Computed values

PBEsol run on substitutional Cl on the N site in the TiN(111)/orthorhombic Hf0.5Zr0.5O2/TiN(111) stack with 5.6 extra O atoms per nm², 0.9 Å inside the electrode from interface 1, at a site bonded to 6 Ti, 6.3×10¹³ per cm² (remark: one site in one model) finished: net Bader charge of the Cl atom = -0.87 e